First-principles data

| formula | space group | system | theory | D(E) averaged from about 0.2 eV below to about 0.2 eV above EF [states/eV per atom] |
|---|---|---|---|---|
| V4AlC2P | P-6m2, no. 187 | - | HSE06 hybrid DFT | 0.317 |
| MgRuIrSn | F-43m | (110) surface, 8.9 Å film | HSE06 hybrid DFT | 0.321 |